Computed values

diamond cubic silicon, substitutional Ga next to substitutional Al (GaSi–AlSi), charge -1, spin 1/2, about C3v symmetry, nucleus: Si with 4 Si at 2.35 to 2.36 Å, 5.83 Å from the atom with the most spin, mean of 3 alike | r2SCAN on HSE06 geometries (remark: the isotropic part lacks core polarization) | isotropic ²⁹Si hyperfine coupling a: -10.8 MHz | axial ²⁹Si hyperfine coupling b (A∥ = a + 2b): -1.81 MHz
4H-silicon carbide, O interstitial defect next to a F interstitial defect ($\mathrm{O_{i}}$–$\mathrm{F_{i}}$), 4H polytype, charge 0, spin 1/2, about Cs symmetry, nucleus: Si with 1 O at 1.75 Å, 1 F at 1.80 Å and 3 C at 1.89 Å, 2.72 Å from the atom with the most spin | hybrid DFT (HSE06) (remark: this charge is never the stable one; the isotropic part lacks core polarization) | isotropic ²⁹Si hyperfine coupling a: -39.8 MHz | axial ²⁹Si hyperfine coupling b (A∥ = a + 2b): -4.58 MHz